Simulation summary

With r²SCAN+rVV10, we obtain for the etch step *InCl + HCl(g) → *InCl-Cl + H (on 1 As), where Cl is shared with In (HCl splitting its H-Cl bond; once the site has reacted with 1 HCl) on clean InAs(110) surface (in-plane cell area of 1.57 nm²) an outward dipole moment of the cell with the products adsorbed, relative to the unreacted surface of -0.12 e Å.
With DD-PBE0 on HSE06 geometries, we obtain for the $\mathrm{Cd_{Sn}}$ defect in tetragonal rutile SnO$_2$ (charge 0, spin 1, about D2h symmetry, nucleus: O with 2 Sn at 2.04 to 2.05 Å and 1 Cd at 2.15 Å, with the most spin, mean of 4 alike) an isotropic part of the ¹⁷O hyperfine tensor of -20.2 MHz, an electron–nuclear dipolar coupling constant T for ¹⁷O (A∥ = A$_{iso}$ + 2T) of -22.0 MHz, a ¹⁷O NQCC of 8.55 MHz and a Voronoi atomic spin population ρ of 0.267 electrons.